DFT results

Q: What does CHGNet 0.3.0 (machine-learned potential) give for KNO3-III ((10-10) in-plane biaxial strain of +1%)?
A: The E_strain is 0.211 meV per atom and the direction-averaged in-plane stress σ_ip (positive for tension) is 0.195 GPa.

Q: What does PBEsol give for MgCd2Hg2S5 (space group Imm2)?
A: The transverse acoustic velocity v_T in polycrystalline form is 1.754 km s⁻¹ and the Debye temperature (elastic) is 202.7 K.

Q: What does r²SCAN give for PbCdSn2Te4 (space group P2/m) (-2.4% uniaxial strain along [001])?
A: The a is 7.813 Å, the lattice constant b is 4.521 Å, the unit-cell parameter c is 7.601 Å, the D_calc is 7.005 g/cc, the mean NN distance is 3.125 Å and the minimum first-shell coordination distance d_min of Te is 3.084 Å.

Q: What does LDA give for KGeP (space group R3m) (remark: without LO-TO splitting)?
A: The highest optical phonon frequency at Γ is 359 1/cm.

Task: estimate the HSE06+D3(BJ) result for HfMo3S5Te3 (space group P3m1).
Answer: calculated bandgap 0.0 eV

Task: estimate the r²SCAN result for Be3N2 (space group P63/mmc).
Answer: incompressibility 220 GPa

Q: What does MS0 give for TiV2Mo (space group F-43m)?
A: The volume is 15 Å^3/atom.

Task: estimate the MACE-MPA-0+D3(BJ) (machine-learned potential) result for HSbS2 (space group C2/m).
Answer: volume 22 Å^3/atom

Task: estimate the PBEsol result for Sr2CaRuSe6 (space group I4/m) (remark: without LO-TO splitting).
Answer: highest optical phonon frequency at Γ 266 1/cm

Q: What does RS-DDH give for RbIrSe2 (space group R-3m)?
A: The calculated smallest valence-to-conduction band gap at the same k-point is 1.846 eV.

Task: estimate the LDA result for YZnNiGe2 (space group I-4m2).
Answer: density of states within about 0.2 eV of the Fermi energy 0.233 states/eV per atom

Q: What does PBEsol give for TiAg2In (space group P2/m) (using the ZrAg2In cell parameters)?
A: The mean NN distance is 2.772 Å and the mean Ti-site bond distance (CN = 14) is 3.089 Å.